First-principles data

| compound | space group | theory | formation energy [eV per atom] |
|---|---|---|---|
| PtNi2Cu2Al5 | P4mm | r2SCAN-L | -0.51 |
| Bi3O4Br | P4/mmm | MACE-MPA-0 (machine-learned potential) | -1.39 |